DFT results

[r2SCAN+rVV10] chalcopyrite SnZnAs2: average atomic basin volume of zinc from Bader analysis = 16.1 Å^3, average atomic basin volume of tin from Bader analysis = 24.6 Å^3, average atomic basin volume of arsenic from Bader analysis = 29.6 Å^3
[r2SCAN+rVV10] IrI2Cl (No. 12): average atomic basin volume of iridium from Bader analysis = 17.3 Å^3, average atomic basin volume of iodine from Bader analysis = 37.2 Å^3, average atomic basin volume of chlorine from Bader analysis = 27.3 Å^3